Simulation summary

| formula | space group | case | theory | remark | result |
|---|---|---|---|---|---|
| an extra W atom in amorphous W2C | - | relaxed from the largest voids, mean over sites | DFT-r2SCAN | not checked against measurements; a learned potential made the glass; the glass settled further at some sites; an estimate, as the glass settled further at some sites | incorporation energy with respect to bulk W 1.24 eV |
| Ti2AlC | P63/mmc | interstitial Re | RPBE on r²SCAN geometries | not checked against measurements | heat of solution of Re from bulk rhenium 1.74 eV |
| TiAlN2 | I41/amd | Br trapped at a vacancy of Ti, Br next to 6 N and 3 Ti and 1 Al, one Al atom moved from its own site to a site of Ti, including the vacancy's formation, Br taken from HBr with release of H2, removed Ti referred to the pure element | PBEsol on rescaled r²SCAN geometries | not checked against measurements | dissolution energy neglecting zero-point vibrations 10.38 eV; solution energy E_sol with r²SCAN ZPE 10.40 eV |
| RuSi | Pm-3m | niobium substitutional on ruthenium | PBEsol on r²SCAN geometries | not checked against measurements; may not be converged with the cell's size | solution energy of Nb relative to bulk Nb and bulk Ru 1.36 eV |